DFT results

Within the study of doping limits (r²SCAN, against HSE06's band edges), TbCuW2O8 [P-1] is found to have an upper limit of the Fermi level under n-type doping, measured down from the CBM of 1.61 eV.

Cu2InGaTe2Se2 [C2] was studied in the study of doping limits (r²SCAN+rVV10, against HSE06's band edges), where its upper limit of the Fermi level under n-type doping, measured down from the CBM equals 0.37 eV and its p-type doping limit relative to the valence band maximum equals -0.30 eV.

Within the study of doping limits (r²SCAN, against HSE06's band edges), rhombohedral CdHgSeS [R3m] is found to have an upper limit of the Fermi level under n-type doping, measured down from the CBM of -0.71 eV and a p-type doping limit relative to the valence band maximum of -0.19 eV.

Within the study of doping limits (r²SCAN, against HSE06's band edges), monoclinic PZT 75/25 (Pb4Zr3TiO12) [Pm] is found to have an upper limit of the Fermi level under n-type doping, measured down from the CBM of 1.14 eV.

monoclinic As4Te4 [P2_1/c] was studied in the study of doping limits (r²SCAN+rVV10, against HSE06's band edges), where its upper limit of the Fermi level under n-type doping, measured down from the CBM equals 0.22 eV.

wurtzite magnesium telluride was studied in the study of doping limits (r²SCAN+rVV10, against HSE06's band edges), where its upper limit of the Fermi level under n-type doping, measured down from the CBM equals 0.03 eV, its p-type doping limit relative to the valence band maximum equals 0.21 eV and its larger of the doping-limit offsets E_C − E_lim(n) and E_lim(p) − E_V equals 0.21 eV.

rhombohedral Sn2SeBr2 [R-3m] was studied in the study of doping limits (r²SCAN+rVV10, against HSE06's band edges), where its upper limit of the Fermi level under n-type doping, measured down from the CBM equals 0.66 eV.

Within the study of doping limits (r²SCAN, against HSE06's band edges), tetragonal AlGaCu2S4 [I-4] is found to have an upper limit of the Fermi level under n-type doping, measured down from the CBM of 1.033 eV and a p-type doping limit relative to the valence band maximum of -0.27 eV.

Within the study of doping limits (r²SCAN, against HSE06's band edges), MgTa2O6 [P42/mnm] is found to have an upper limit of the Fermi level under n-type doping, measured down from the CBM of 0.128 eV and a p-type doping limit relative to the valence band maximum of 1.73 eV.

tetragonal SnHgCuAgSe4 [I-4] was studied in the study of doping limits (r²SCAN, against HSE06's band edges), where its upper limit of the Fermi level under n-type doping, measured down from the CBM equals -0.37 eV, its p-type doping limit relative to the valence band maximum equals 0.30 eV and its minimum of the electron and hole doping limits equals -0.37 eV.

Within the study of doping limits (r²SCAN, against HSE06's band edges), βII-trilithium vanadate is found to have an upper limit of the Fermi level under n-type doping, measured down from the CBM of -0.511 eV and a p-type doping limit relative to the valence band maximum of 1.32 eV.

Within the study of doping limits (r²SCAN+rVV10, against HSE06's band edges), orthorhombic NaSi2N3 [Cmc2_1] is found to have an upper limit of the Fermi level under n-type doping, measured down from the CBM of 1.55 eV, a p-type doping limit relative to the valence band maximum of -0.27 eV and a minimum of the electron and hole doping limits of -0.27 eV.

Within the study of doping limits (r²SCAN, against HSE06's band edges), Li8SnO6 [R-3] is found to have an upper limit of the Fermi level under n-type doping, measured down from the CBM of 1.95 eV.

Within the study of doping limits (r²SCAN, against HSE06's band edges), monoclinic Ga2Y4O9 [P2_1/c] is found to have an upper limit of the Fermi level under n-type doping, measured down from the CBM of 1.14 eV and a p-type doping limit relative to the valence band maximum of 1.28 eV.

cubic Sn3CdCu2S8 [P4_332] was studied in the study of doping limits (r²SCAN+rVV10, against HSE06's band edges), where its upper limit of the Fermi level under n-type doping, measured down from the CBM equals -0.03 eV.

Within the study of doping limits (r²SCAN, against HSE06's band edges), CaAl2Si2-type BaCd2As2 [P-3m1] is found to have an upper limit of the Fermi level under n-type doping, measured down from the CBM of -0.37 eV, a p-type doping limit relative to the valence band maximum of -0.60 eV and a minimum of the electron and hole doping limits of -0.60 eV.

Mg2GeO4 [Pnma] was studied in the study of doping limits (r²SCAN, against HSE06's band edges), where its upper limit of the Fermi level under n-type doping, measured down from the CBM equals 0.46 eV and its p-type doping limit relative to the valence band maximum equals 1.70 eV.

K3SbTe3 [P213] was studied in the study of doping limits (r²SCAN+rVV10, against HSE06's band edges), where its upper limit of the Fermi level under n-type doping, measured down from the CBM equals 0.27 eV, its p-type doping limit relative to the valence band maximum equals 0.14 eV and its minimum of the electron and hole doping limits equals 0.14 eV.

orthorhombic ScSF [Cmcm] was studied in the study of doping limits (r²SCAN, against HSE06's band edges), where its upper limit of the Fermi level under n-type doping, measured down from the CBM equals -0.05 eV and its p-type doping limit relative to the valence band maximum equals 0.98 eV.

Within the study of doping limits (r²SCAN+rVV10, against HSE06's band edges), monoclinic germanium monoarsenide [C2/m] is found to have an upper limit of the Fermi level under n-type doping, measured down from the CBM of 0.04 eV and a p-type doping limit relative to the valence band maximum of -0.53 eV.

Within the study of doping limits (r²SCAN, against HSE06's band edges), orthorhombic CaSr3O4 [Cmmm] is found to have an upper limit of the Fermi level under n-type doping, measured down from the CBM of 0.077 eV and a p-type doping limit relative to the valence band maximum of 0.18 eV.

Within the study of doping limits (r²SCAN+rVV10, against HSE06's band edges), sulvanite-type copper vanadium telluride is found to have an upper limit of the Fermi level under n-type doping, measured down from the CBM of -0.14 eV and a p-type doping limit relative to the valence band maximum of -0.20 eV.

AgCd2GaO4 [I-42m] was studied in the study of doping limits (r²SCAN, against HSE06's band edges), where its upper limit of the Fermi level under n-type doping, measured down from the CBM equals -0.97 eV and its p-type doping limit relative to the valence band maximum equals 1.51 eV.

triclinic Al9Mg4KSi9O36 [P1] was studied in the study of doping limits (r²SCAN, against HSE06's band edges), where its upper limit of the Fermi level under n-type doping, measured down from the CBM equals 1.57 eV and its p-type doping limit relative to the valence band maximum equals 2.33 eV.